| formula | symmetry | theory | crystal density [g/cm3] | average distance from each atom to its closest neighbor [Å] | unit cell dimension a [Å] | b-axis length [Å] | unit-cell edge length c [Å] | mean nearest-neighbour (NN) distance of iridium for a coordination number of 12 [Å] |
|---|---|---|---|---|---|---|---|---|
| Ta<sub>2</sub>Mn<sub>2</sub>Ir<sub>3</sub>Rh | No. 69 | PBEsol | 16.99 | 2.695 | 7.498 | 7.746 | 7.748 | 2.710 |